DFT results

[DFT-r2SCAN] H_i defect in amorphous In-Ga-Zn oxide, cation ratio In:Ga:Zn = 3:1:1, structure 1, 168 atoms per cell (remark: a learned potential made the glass; the activation energy is too high, to judge by measurements): long-range diffusion barrier relative to the most stable site, q = +1 = 1.29 eV
[DFT-r2SCAN] hydrogen interstitial (H_i) in a-InGaZnO4 quenched at a rate of 270 K/ps, structure 2, 168 atoms per cell (remark: a learned potential made the glass; the activation energy is too high, to judge by measurements): long-range diffusion barrier relative to the most stable site, q = +1 = 1.55 eV
[HSE06 (relaxed in HSE06)] H_i defect in amorphous In-Ga-Zn oxide, cation ratio In:Ga:Zn = 2:2:1, structure 5, 168 atoms per cell (remark: a learned potential made the glass; the activation energy is too high, to judge by measurements): long-range diffusion barrier relative to the most stable site, q = +1 = 1.42 eV
[DFT-r2SCAN] H_i defect in amorphous In-Ga-Zn oxide, cation ratio In:Ga:Zn = 3:1:2, structure 4, 168 atoms per cell (remark: a learned potential made the glass; the activation energy is too high, to judge by measurements): long-range diffusion barrier relative to the most stable site, q = +1 = 1.15 eV